Simulation summary

r²SCAN gives magnesium tin cadmium selenide (MgSnCd$_{2}$Se$_{4}$) (space group C2/m) (pressurized to 12 GPa) a mean atomic volume of 20 A^3/atom.

GGA-PBEsol predicts that Ni$_{2}$GeSi (space group Pmm2) has a largest Ni–ligand distance in the first coordination shell of 2.697 angstrom.